DFT results

Task: estimate the PBE result for K₂ReI₆ (P2₁/c, #14).
Answer: net moment 0.0 μB per atom

Task: estimate the vdW-DF2 result for C₃S₂Cl₄ (P1̄, #2).
Answer: energy of formation 0.0 eV per atom

Task: estimate the r2SCAN result for Cu₃Mg₂O₆ (C2/m, #12).
Answer: volume 11 Å³ per atom

Task: estimate the r2SCAN+U result for NaPdTiCl₇ (P1̄, #2) (spin polarisation off).
Answer: volume 30 Å³ per atom

Q: What does PBE+U give for CdMn₄O₅ (I4̄, #82)?
A: The volume is 14 Å³ per atom.

Task: estimate the PBEsol result for NiBe (Pm-3m) (compare: elements).
Answer: volume in PBEsol 8.62 Å³ per atom and formation energy in PBEsol -0.488 eV per atom

Q: What does r2SCAN give for KCuMnSe2 (Cccm)?
A: The largest atomic moment is 4.04 μB, the magnetisation is 0.00 T and the lead of parallel spins over the best other order is -251 meV per magnetic atom.

Q: What does r2SCAN give for Mn9Al (Pmc21)?
A: The density is 5.91 g/cm³, the energy above competing phases is 5 meV/atom, the cohesive energy is 3.33 eV/atom and the states at Fermi level is 0.65 per eV per atom.